With DFT-r2SCAN, we obtain for Sr2HfRuO6 (P4/mbm) a net magnetic moment of 0.20 μB per atom.

In the lab, unstrained Co (fcc, Fm-3m) shows a saturation moment per atom of 1.8 μB. Calculations on β-Co (-1% uniaxial strain parallel to [110]) with optB88-vdW yield a net magnetic moment of 1.59 μB per atom.